Crystal, Space group, Case, Method, Remark, Result
Ru₃PtNi₂, "Pmma, #51", lattice fixed to that of Fe₃PtNi₂, DFT (LDA), -, density of states within about 0.4 eV of the Fermi level 1.283 states/eV per atom
Nb6MnMg, Pm-3, -1.6% uniaxial strain along [111], OFR2, -, volume 16.8 Å³/atom
NaMoGa2F6, Fm-3m, -, DFT-r2SCAN, doubtful, hole mass (harmonic mean over directions) 7.037 m_e
HgN4H8Cl2, C2/m, -, DFT-PBEsol, -, mean electron mass 1.18 m_e
Cd₅S₄Se, "R3m, #160", (0001) in-plane biaxial strain of -1%, DFT-r2SCAN, -, "hole mass (harmonic mean over directions) 0.402 m_e; energy relative to the unstrained cell 1.858 meV/atom; mean in-plane stress, positive in tension -0.982 GPa"
vacancy-ordered double perovskite cesium hexabromoplatinate, "Fm3̄m, #225", -, MACE-MPA-0 (machine-learned potential), -, volume 38.0 Å³/atom
plutonium dodecaboride, "Fm3̄m, #225", +3% [001] uniaxial strain, DFT-r2SCAN, -, volume 8.2 Å³/atom
ZnAl₄As₄S, "R3m, #160", -, DFT (LDA), -, mean electron mass 0.16 m_e
CuAg₃Si₂Se₆, "P1, #1", P = 6 GPa, DFT-PBEsol, -, density 6.276 g/cm³; mean distance to the nearest neighbour 2.328 Å; shortest distance from Si to its first shell of neighbours 2.212 Å; longest distance from Si to its first shell of neighbours 2.381 Å; change in volume -12.22 %
Ni5AgIn9, P31m, +1% biaxial strain in the (0001) plane, DFT-r2SCAN, -, strain normal to the (0001) plane -0.610 %
Ba₅SrTi₄O₁₄, "Amm2, #38", "uniaxial strain ∥ [001]: +1%, transverse dimensions constant", CHGNet 0.3.0 (machine-learned potential), -, "energy relative to the unstrained cell 0.586 meV/atom; uniaxial stress, positive in tension 1.335 GPa"
SiSn, "P3̄m1, #164", +1% [112̄0] uniaxial strain, SG4, -, volume 26.8 Å³/atom